Calculated properties

PET-OMat-S (machine-learned potential) predicts that InGaAlSb$_3$ in No. 38 (remark: without LO-TO splitting) has a highest-frequency Γ mode without LO–TO splitting of 166 cm⁻¹.
PET-OMAD-S (machine-learned potential) predicts that WIr$_2$Ga in No. 123 (remark: without LO-TO splitting) has a highest-frequency Γ mode without LO–TO splitting of 233 cm⁻¹.
DFT (PBEsol) gives W$_2$RuIr$_4$Cu in No. 156 (remark: without LO-TO splitting) a highest-frequency Γ mode without LO–TO splitting of 235 cm⁻¹.
SevenNet-l3i5+D3(BJ) (machine-learned potential) gives BaCaF$_2$ in No. 166 (remark: without LO-TO splitting) a highest-frequency Γ mode without LO–TO splitting of 318 cm⁻¹.
DFT (PBEsol) gives In$_5$As$_2$Sb$_3$ in No. 166 (remark: without LO-TO splitting) a highest-frequency Γ mode without LO–TO splitting of 126 cm⁻¹.
DFT (PBEsol) gives ZrTiPdIn in No. 99 (remark: without LO-TO splitting) a highest-frequency Γ mode without LO–TO splitting of 222 cm⁻¹.
PET-OMat-S (machine-learned potential) predicts that Ca8Rh in Fm-3m (remark: without LO-TO splitting) has a highest-frequency Γ mode without LO–TO splitting of 210 cm⁻¹.
MACE-MPA-0+D3(BJ) (machine-learned potential) gives HfZrS$_3$Se in No. 12 (remark: without LO-TO splitting) a highest-frequency Γ mode without LO–TO splitting of 321 cm⁻¹.
SevenNet-l3i5 (machine-learned potential) gives Ca$_6$NiSb$_2$ in No. 189 (remark: without LO-TO splitting) a highest-frequency Γ mode without LO–TO splitting of 196 cm⁻¹.
DFT (PBEsol) predicts that CaZn$_3$Ga in No. 107 (remark: without LO-TO splitting) has a highest-frequency Γ mode without LO–TO splitting of 219 cm⁻¹.
PET-OMat-S (machine-learned potential) gives Mg$_6$RhAg in No. 139 (remark: without LO-TO splitting) a highest-frequency Γ mode without LO–TO splitting of 261 cm⁻¹.
DFT (PBEsol) predicts that La$_2$NiAl$_4$Ge$_2$ in No. 139 (remark: without LO-TO splitting) has a highest-frequency Γ mode without LO–TO splitting of 395 cm⁻¹.
MACE-MPA-0 (machine-learned potential) predicts that Rb$_2$TcCl$_2$I$_4$ in No. 12 (remark: without LO-TO splitting) has a highest-frequency Γ mode without LO–TO splitting of 269 cm⁻¹.
MACE-MPA-0 (machine-learned potential) gives silver orthotellurate (Ag$_6$TeO$_6$) in No. 148 (remark: without LO-TO splitting) a highest-frequency Γ mode without LO–TO splitting of 542 cm⁻¹.
PET-OMat-S (machine-learned potential) predicts that CrPd$_2$Au$_6$ in No. 12 (remark: not the ground state; without LO-TO splitting) has a highest-frequency Γ mode without LO–TO splitting of 188 cm⁻¹.
DFT (PBEsol) gives LaTa$_2$Fe$_3$ in No. 123 (remark: without LO-TO splitting) a highest-frequency Γ mode without LO–TO splitting of 269 cm⁻¹.